Q: What does r2SCAN + SOC give for BaAl2As2 (P21/c) (remark: The undoped crystal's own electrons and holes change the coefficient by 10 μV/K or more up to 10¹⁸ per cm³ at 900 K, and the second set's often at heavier doping and lower temperature too. Those values hang on the gap, and on giving electrons and holes the same relaxation time. r2SCAN usually makes a gap too narrow. HSE06 gives these bands a gap of 1.51 eV)?
A: The intrinsic Seebeck coefficient at 600 K is -236 uV/K and the intrinsic Seebeck coefficient at 900 K is -171 uV/K.

Q: What does r2SCAN + SOC give for Nb2Ru3Sn2 (R3m) (remark: The undoped crystal's own electrons and holes change the coefficient by 10 μV/K or more up to 10¹⁸ per cm³ at 300 K, up to 10¹⁹ at 600 K and up to 10²⁰ at 900 K, and the second set's often at heavier doping and lower temperature too. Those values, of which some even have their sign reversed, hang on the gap, and on giving electrons and holes the same relaxation time. HSE06 gives these bands a gap of 0.69 eV)?
A: The a-axis Seebeck coefficient αa (undoped, T = 300 K) is -269 uV/K, the a-axis Seebeck coefficient αa (undoped, T = 600 K) is -97 uV/K, the a-axis Seebeck coefficient αa (undoped, T = 900 K) is -41 uV/K, the Seebeck coefficient along c at zero doping and T = 300 K is -189 uV/K, the Seebeck coefficient along c at zero doping and T = 600 K is -157 uV/K and the Seebeck coefficient along c at zero doping and T = 900 K is -123 uV/K.

Q: What does r2SCAN + SOC give for chalcopyrite CdSnP2 (I-42d) (remark: The undoped crystal's own electrons and holes change the coefficient by 10 μV/K or more up to 10¹⁸ per cm³ at 900 K, and the second set's often at heavier doping and lower temperature too. Those values hang on the gap, and on giving electrons and holes the same relaxation time. r2SCAN usually makes a gap too narrow. HSE06 gives these bands a gap of 1.24 eV)?
A: The intrinsic Seebeck coefficient at 600 K is -461 uV/K and the intrinsic Seebeck coefficient at 900 K is -288 uV/K.

Q: What does HSE06 + SOC give for Ca5P8 (C2/m)?
A: The intrinsic Seebeck coefficient along the direction of highest electrical conductivity at 900 K is -544 uV/K, the thermopower S at 900 K (undoped, direction of second-highest electrical conductivity) is -336 uV/K and the zero-doping Seebeck coefficient at 900 K in the third most conductive principal direction is -377 uV/K.